Q: What does GLLB-SC give for ordered Ga0.5Al0.5N (No. 156) (+2.4% biaxial strain in the (0001) plane, other dimensions held)?
A: The mean electron effective mass is 0.24 electron masses.

Task: estimate the GFN1-xTB (tight binding) result for 14H-silicon carbide (-0.8% biaxial strain in the (0001) plane).
Answer: mean electron effective mass 0.64 electron masses
As measured, unstrained SiC (α, P63mc) has an electron mass of 0.6 m_e (averaged effective mass).

Task: estimate the DFT-PBEsol result for MgZn2S2Se (No. 44).
Answer: mean electron effective mass 0.17 electron masses

Q: What does PW91 give for a sheet of Bi2Te2S (+2.4% uniaxial strain along a shortest lattice vector)?
A: The mean electron effective mass is 0.10 electron masses.

Task: estimate the DFT-PBE result for ordered Hf0.25Zr0.75O2 (No. 166).
Answer: mean electron effective mass 0.83 electron masses

Q: What does DFT-r2SCAN give for NaLaHf2O6 (P4/mmm) (remark: doubtful: differences from other cells or methods may come from unequal k-meshes, smearings or other settings)?
A: The mean electron effective mass is 0.83 electron masses.

Q: What does vdW-DF-C09 give for KHV2O6 (No. 146) (remark: doubtful)?
A: The mean electron effective mass is 2.92 electron masses.

Q: What does DFT-PBE give for CdZnGa4O8 (C2/m) (-0.5% biaxial strain in the (001) plane)?
A: The mean electron effective mass is 0.19 electron masses.

Task: estimate the DFT-r2SCAN result for ordered GaP0.25As0.75 (No. 7) (+3% biaxial strain in the (010) plane, other dimensions held).
Answer: mean electron effective mass 0.05 electron masses
As measured, GaP0.25As0.75 (alloy, F-43m) has an electron mass of 0.15 m_e (5.7e+18 carriers per cm³, 300 K, n-type, reflectivity and Faraday rotation).

Task: estimate the SCAN result for Hf4N4SO (No. 8).
Answer: mean electron effective mass 1.12 electron masses

Task: estimate the DFT-r2SCAN result for KLaTi2O6 (No. 25).
Answer: mean electron effective mass 0.65 electron masses

Q: What does DFT (LDA) give for InGa3N4 (Pm) (+1% uniaxial strain along [010])?
A: The mean electron effective mass is 0.10 electron masses.

Task: estimate the DFT-PBEsol result for KBiTi2O6 (P4/mmm) (remark: doubtful).
Answer: mean electron effective mass 0.69 electron masses

Q: What does rev-vdW-DF2 give for calcium titanium oxide (No. 148) (remark: doubtful)?
A: The mean electron effective mass is 2.72 electron masses.

Task: estimate the DFT-PBE result for AlGa3AsP3 (R3m).
Answer: mean electron effective mass 0.17 electron masses

Q: What does DFT-PBEsol give for ordered Sc0.5Al0.5N (No. 123) (+1.6% biaxial strain in the (110) plane)?
A: The mean electron effective mass is 0.20 electron masses.